With r2SCAN+rVV10 shifted to the HSE06 gap, we obtain for C22H13BrO3 [No. 2] a long-wavelength refractive index of 1.97, an optical permittivity ε_opt of 3.89, a real part of the complex refractive index at 589 nm of 2.19, a birefringence in the long-wavelength limit of 0.558, a birefringence at 589 nm of 0.935 and a direct absorption edge (α = 1 μm⁻¹) of 2.49 eV.

With r2SCAN+rVV10, we obtain for Rb4BiNp3Te8 [R-3m] a saturation magnetization of 0.075 T.

Calculations on TlLi2AsBr6 [No. 148] with r2SCAN+rVV10 yield a hole eff. mass (ab plane) of 0.65 m0 and a c-axis hole effective mass of 0.47 m0.

Calculations on Th2Mn2Si2C [C2/m] with r²SCAN yield a barycentre of the filled part of the Si 3p band referenced to the Fermi energy of -2.93 eV, a number of electrons in occupied 2p states per C atom of 3.2 and a barycentre of the filled part of the C 2p band referenced to the Fermi energy of -3.29 eV.

Calculations on PtCa2SrBa [No. 123] with r²SCAN yield a V/N of 40.5 A^3/atom.

With r²SCAN, we obtain for Heusler GaVFe2 a K/μ of 1.64, a longitudinal wave velocity of 6.03 km s⁻¹, a sound velocity vT (shear mode) of 3.50 km s⁻¹, a Debye-averaged speed of sound of 3.88 km s⁻¹, a Debye temperature (ΘD) of 502 K and a minimal lattice thermal conductivity (k_min) of 1.4 W m-1 K-1.

Calculations on GaCu2CaSi [No. 44] with r²SCAN yield a partial DOS of Ca 3d states at EF per eV and Ca atom of 0.36, a partial DOS of Cu 3d states at EF per eV and Cu atom of 0.11, a partial DOS of Ga 4s states at EF per eV and Ga atom of 0.054, a partial DOS of Ga 4p states at EF per eV and Ga atom of 0.30 and a partial DOS of Si 3p states at EF per eV and Si atom of 0.41.

With r²SCAN, we obtain for Ga2Ba3 [No. 15] a real part of the dielectric function at 633 nm of -0.56 and an ε2 at 633 nm of 13.